DFT results

NaLiTa2O6 (R3), R3 order with 100% unlike pairs / GW (G0W0 from r2SCAN) / calculated band gap 5.19 eV
MnCo3Ga4 (No. 123) / rMS-RPBEl / magnetic moment 0.32 μB per atom